Q: What does r2SCAN+rVV10 with HSE06 band edges give for the oxygen vacancy in C₆H₂PO₂F₅ (space group P2₁) (2a site (0.26, 0.17, 0.03), most favorable growth conditions for the defect)?
A: The defect formation energy at the valence band maximum (q = +2) is 1.32 eV, the defect formation energy at the valence band maximum (q = +1) is 1.08 eV and the defect formation energy at the valence band maximum (q = 0) is 1.59 eV.

Task: estimate the r²SCAN result for C on Si's site next to a vacancy of Si in α-quartz SiO2 (space group P3221) (remark: C_Si–v_Si(-4) may not be converged; C_Si–v_Si can rearrange into a lower defect; v_Si(-4) may not be converged).
Answer: pairing energy (energy cost of separating the pair) for (C_Si–V_Si) (q = -4) formed from C_Si (q = 0) + V_Si (q = -4) 1.08 eV

Task: estimate the r²SCAN result for the (010) face of HfZrAs₂Te₂ (space group Imm2) (As termination above HfZrTe₂).
Answer: directionally averaged tensile surface stress 0.9 N/m

Task: estimate the r²SCAN result for La and Sc on each other's sites in LaScSi (space group I4/mmm) (charge: 0).
Answer: antisite pair formation energy (nearby sites) 1.65 eV

Q: What does HSE06 give for Hf on Zr's site next to a vacancy of O in monoclinic ZrO2 (space group P21/c)?
A: The total magnetic moment in charge state +2 is 0 μ_B, the total magnetic moment in charge state +1 is 1 μ_B, the total magnetic moment in charge state 0 is 0 μ_B and the total magnetic moment in charge state -1 is 1 μ_B.

Q: What does HSE06 give for N on O's site next to N on O's site in InGaZnO4 (space group P2/m) (an ordered alloy)?
A: The ε(2+/+) − Ev is 2.04 eV, the Ec − ε(2+/+) is 0.95 eV, the ε(+/-) − Ev is 2.15 eV, the Ec − ε(+/-) is 0.83 eV, the ε(-/2-) − Ev is 2.33 eV and the Ec − ε(-/2-) is 0.66 eV.

Task: estimate the r²SCAN result for the (001) face of SrCu₂Sb₂ (space group P4/nmm) (Sr termination above Sb and, on the other side, Cu termination above 2 Sb).
Answer: γ_avg 0.75 J/m2 and average isotropic surface stress (positive = tensile) -0.6 N/m

Q: What does DD-RSH-CAM give for the tellurium vacancy in Ge₅Te₄S (space group Imm2) (4d site at (0, 0.1, 0.13)) (remark: further charges may be stable)?
A: The ε(0/-) − Ev is 0.00 eV, the Ec − ε(0/-) is 0.37 eV, the ε(-/2-) − Ev is 0.00 eV and the Ec − ε(-/2-) is 0.37 eV.

Q: What does r2SCAN+rVV10 give for CaC₈O₄F₄·4H₂O (space group P2₁/m)?
A: The exfoliation energy without layer relaxation is 88.7 meV/Å^2, the bulk interlayer spacing is 6.61 Å and the shortest interlayer contact distance d_min is 1.77 Å.

Task: estimate the r2SCAN with HSE06 band edges result for the sulfur vacancy in SrCa₅S₆ (space group C2/m) (Wyckoff 8j, x = 0.24, y = 0.33, z = 0.75) (remark: further charges may be stable).
Answer: spectral width of the emission at T = 300 K (h⁺ capture, initial q = +1) 0.51 eV

Task: estimate the r2SCAN with HSE06 band edges result for a substitutional nitrogen impurity at the selenium site in BiRhSe (space group P2₁3).
Answer: number of unpaired electrons in the +1 charge state 0.00, number of unpaired electrons in the 0 charge state 1 and number of unpaired electrons in the -1 charge state 0.00

Task: estimate the RPA+ on HSE06's orbitals result for V_In-mediated Sc_In diffusion in InP (indium phosphide) (3- charge state) (remark: this method missed its lab check).
Answer: migration energy for three-dimensional diffusion 1.63 eV